Calculations on the Ba₃In₂Bi₄ (0 1 0) surface (C2/m, #12) (thickness t = 9.8 Å) with optPBE-vdW yield a DOS near EF (about ±0.2 eV) of 0.424 states/eV per atom.
Calculations on the Be₆NiZn (112̄0) surface (R3̄m, #166) (thickness t = 3.7 Å) with hybrid DFT (HSE06) yield a DOS near EF (about ±0.2 eV) of 0.291 states/eV per atom.
Calculations on the TiRu₃P₂ (0 1 0) surface (Pmc2₁, #26) (thickness t = 20.4 Å) with DFT-LDA (remark: doubtful: the average over energy may be far from the value at the Fermi level itself, and can even change the other way) yield a DOS near EF (about ±0.2 eV) of 0.451 states/eV per atom.
With rVV10, we obtain for a 2D sheet of AuSb₂S₂ (P2₁/m, #11) (2-layer stack) (remark: doubtful: the k-mesh, or the interpolation on it, may be too coarse) a DOS near EF (about ±0.2 eV) of 0.243 states/eV per atom.
Calculations on the LuAuIn (101̄0) surface (P6̄2m, #189) (thickness t = 20.0 Å) with hybrid DFT (HSE06) yield a DOS near EF (about ±0.2 eV) of 0.304 states/eV per atom.
Calculations on the MgZrPtAg (1 1 0) surface (F4̄3m, #216) (thickness t = 7.0 Å) with mBEEF yield a DOS near EF (about ±0.2 eV) of 0.683 states/eV per atom.
With DFT (r2SCAN), we obtain for a 2D sheet of Si₂Te (Cmcm, #63) (3-layer stack) a DOS near EF (about ±0.2 eV) of 0.069 states/eV per atom.
With hybrid DFT (HSE06), we obtain for the Nb₂CoSi₂ (0 0 1) surface (C2/m, #12) (thickness t = 15.9 Å) a DOS near EF (about ±0.2 eV) of 0.385 states/eV per atom.